Computed values

Task: estimate the WC result for TaNb2C3 [Cm, No. 8] (remark: doubtful: it includes the strain energy of another functional's geometry).
Answer: E_form -0.23 eV/atom

Q: What does rigid-ion Morse (force field) give for BaSrZrSnO6 [Pmmm, No. 47] (1 + 1 superlattice)?
A: The G_H is 95.19 GPa, the Young's modulus (Voigt–Reuss–Hill average) is 239.9 GPa, the highest phonon frequency at q = 0 for the cell used in the calculation is 877.2 cm⁻¹, the ν_H is 0.260, the polycrystalline longitudinal elastic wave velocity v_l is 6.867 km s⁻¹ and the transverse elastic wave velocity in the polycrystal is 3.912 km s⁻¹.

Task: estimate the PBEsol result for TcNi [P4/mmm, No. 123] (1 + 1 superlattice).
Answer: theoretical E_gap 0.00 eV

Task: estimate the PET-MAD-S 1.6 (machine-learned potential) result for HfTiBC [Pmc21, No. 26] (1 + 1 superlattice).
Answer: mean atomic volume 11.0 Å³ per atom

Task: estimate the SevenNet-l3i5 (machine-learned potential) result for PdCoSi2 [Pmmn, No. 59].
Answer: G_H 35.16 GPa, Young's modulus (Voigt–Reuss–Hill average) 94.26 GPa, highest phonon frequency at q = 0 for the cell used in the calculation 420.3 cm⁻¹, ν_H 0.340, polycrystalline longitudinal elastic wave velocity v_l 4.457 km s⁻¹ and transverse elastic wave velocity in the polycrystal 2.192 km s⁻¹

Task: estimate the rigid-ion Morse (force field) result for ordered Sn0.25Si0.5Ge0.25O2 [P-4m2, No. 115] (2 + 2 superlattice).
Answer: mean atomic volume 20.6 Å³ per atom

Task: estimate the PBE result for Mg3O2S [P-3m1, No. 164] (remark: doubtful).
Answer: direction-averaged hole mass m_h (harmonic mean) 0.495 m_0

Task: estimate the HSE06 result for ordered In0.5Al0.5P0.25As0.75 [R3m, No. 160].
Answer: theoretical E_gap 1.26 eV

Q: What does revPBE give for B4AsPSb2 [R3m, No. 160] (1 + 1 superlattice)?
A: The direction-averaged hole mass m_h (harmonic mean) is 0.238 m_0.

Task: estimate the PBE result for Pt2GeSi [Pmn21].
Answer: theoretical density 12.64 g/cm^3, average nearest-neighbor distance 2.482 Å, unit-cell parameter a 3.653 Å, lattice parameter b 5.806 Å, c lattice constant 6.078 Å and average distance between Pt and its 10 nearest neighbours 2.739 Å

Task: estimate the LAK result for TiMo2RuC2 [Imm2, No. 44] (remark: doubtful: it includes the strain energy of another functional's geometry).
Answer: E_form -0.17 eV/atom

Q: What does PBE+D3(BJ) give for Sb4S2TeSeI4 [Pm, No. 6] (1 + 1 superlattice)?
A: The mean atomic volume is 30.8 Å³ per atom.

Task: estimate the PBEsol+D3(BJ) result for AlSbO3 [Pm-3m, No. 221].
Answer: electron effective mass 0.15 m_0

Q: What does PBE give for ZrGeSi [Fdd2]?
A: The N(E) within ~0.4 eV of E_F is 0.344 states/eV per atom.

Q: What does PBEsol give for Cu3PdN [Pm-3m, No. 221]?
A: The N(E) within ~0.4 eV of E_F is 0.146 states/eV per atom.

Task: estimate the PET-MAD-S 1.6 (machine-learned potential) result for HfMgZn4 [F-43m, No. 216] (1 + 1 superlattice).
Answer: Debye temperature (elastic) 259.7 K